Calculated properties

V₅CdC₂ (Immm) by HSEsol → density of states N(E) averaged over approximately E_F ± 0.2 eV 0.380 states/eV per atom